Computed values

| crystal | symmetry | system | method | remark | result |
|---|---|---|---|---|---|
| LiTbSe2 | R-3m, No. 166 | - | DFT (r2SCAN) | - | volume per atom 23.3 Å^3/atom |
| K3CuTe2 | R-3c | - | hybrid DFT (HSE06) | - | computed minimum vertical gap between the valence and conduction bands 3.17 eV; computed Eg (with SOC) 2.78 eV |
| PmAlO3 | P63/mmc, No. 194 | - | DFT (r2SCAN) | - | mass density 5.77 g cm⁻³; ΔE vs. competing phases 218 meV/atom |
| AgCuReCl6 | R-3, No. 148 | - | r²SCAN+rVV10 | - | volume per atom 21.9 Å^3/atom |
| (01-11)-oriented CaCu2S2 surface | P-3m1, No. 164 | - | r²SCAN+rVV10 | - | ionization potential (IP) 3.94 eV |
| (112)-oriented BaSrBiInSeS4 surface | Cmc21, No. 36 | - | r²SCAN+rVV10 | - | γ_surf 0.69 J/m2 |
| Li2FeO3 | C2/m | - | r²SCAN+U | - | formation energy per atom -1.85 eV/atom |
| Pb26SiS27 | R3m, No. 160 | - | r²SCAN+rVV10 | - | mass density 7.37 g cm⁻³; ΔE vs. competing phases 31 meV/atom; E_coh 3.74 eV/atom |
| SrSnSe2 | Fd-3m | - | hybrid DFT (HSE06) | - | computed band gap 2.04 eV |
| Mg2CdZn2S5 | Pmm2, No. 25 | carriers: holes | hybrid DFT (HSE06) | or more | maximum effective mass of holes over all directions with the HSE06 hybrid functional 50 m₀ |
| Y2ThNi2 | C2/m, No. 12 | - | DFT (r2SCAN) | - | formation energy per atom -0.31 eV/atom |
| Ba4AgSc2O7Br2 | I4mm, No. 107 | - | r²SCAN+rVV10 | - | total magnetic moment per atom 0.00 μB per atom |
| NaZnAl13Te20 | P1 | - | DFT (r2SCAN) | - | bulk elastic modulus 20 GPa |
| Ta3Be2Si | Cmcm | (001) surface | DFT (r2SCAN) | - | γ_surf 3.04 J/m2 |
| (10-10)-oriented wurtzite beryllium telluride surface | - | atoms: as cut, against: CdTe | HSE06, as a correction to r²SCAN+rVV10 | - | ionization energy I from DFT-HSE06 5.17 eV; electron affinity χ calculated with HSE06 2.26 eV |
| lithium borocarbide (LiBC) | P63/mmc, No. 194 | - | DFT (r2SCAN) | - | mass density 2.17 g cm⁻³; ΔE vs. competing phases -87 meV/atom; E_coh 5.58 eV/atom |
| CaTi4Sn3O12 | P-1 | - | DFT-PBEsol | - | bulk elastic modulus 54 GPa |
| HfTeCl3 | P2/c, No. 13 | - | DFT (r2SCAN) | - | bulk elastic modulus 8 GPa |
| PrPd3Be2 | Pnma | - | DFT (r2SCAN) | - | mass density 8.35 g cm⁻³; ΔE vs. competing phases 125 meV/atom; N(EF) 0.28 per eV per atom |
| SrCa(O2)(OH)2 | P2/m, No. 10 | - | r²SCAN+rVV10 | - | self-trapping energy for holes 1.36 eV; ε_STH − ε_VBM 2.90 eV |
| GeSeS | I212121 | - | r²SCAN+rVV10 | - | volume per atom 25.2 Å^3/atom |
| tellurium disulfide (TeS2) | P-3m1, No. 164 | - | optB86b-vdW | - | total magnetic moment per atom 0.00 μB per atom |
| magnesium tetrafluoroborate (Mg(BF4)2) | C2/m, No. 12 | - | hybrid DFT (HSE06) | - | computed minimum vertical gap between the valence and conduction bands 10.94 eV |
| Ti2TaMo3Ru | Pnma, No. 62 | - | DFT (r2SCAN) | - | total magnetic moment per atom 0.00 μB per atom |